Formula & Space group & System & Functional & Remark & Result \\
\hline
rhombohedral Co4Al3Si (cobalt aluminum silicide) & R3 & - & DFT (PBEsol) & doubtful & mean atomic volume 11.4 Å³ per atom \\
GaAlTe2 (gallium aluminum telluride) & - & 2D form, biaxial strain ε_∥ = -1.6% & PBE0@PBE & doubtful & conduction band minimum below the vacuum level 3.03 eV \\